Simulation summary

| Crystal | Case | Theory | Remark | Isotropic ¹H HFCC [MHz] | Smallest-magnitude principal value of the ¹H hyperfine tensor [MHz] | Principal hyperfine parameter A_ii of ¹H (second largest in magnitude) [MHz] | ¹H A-tensor principal value (largest by absolute value) [MHz] |
|---|---|---|---|---|---|---|---|
| amorphous InGaZnO4 | H atom (neighbours Ga at 1.56 Å (which has 4 O); nearest O at 2.82 and 2.83 Å) at an O vacancy holding one H (charge 0; as H on metal; the missing O was bonded to 2 Ga and 1 Zn; nearest metals Ga at 1.9 Å, Zn at 2.5 Å, Ga at 2.9 Å, Ga at 3.0 Å and In at 3.6 Å) | r2SCAN | not checked against measurements; a learned potential made the glass; this form is never the stable one in HSE06 | 4.2 | 2.8 | 3.1 | 6.6 |